crystal	case	theory	remark	energy change on adsorption of the intact molecule (negative if bound) [eV]
amorphous SiO$_2$ with 4.1 OH/nm²	(tert-butyl)(dimethylamino)dimethylsilane adsorbed, A = 1.45 nm² per cell	r2SCAN+rVV10	not checked against measurements; one patch of a glass that a learned potential made; the slab has a lower form	-1.06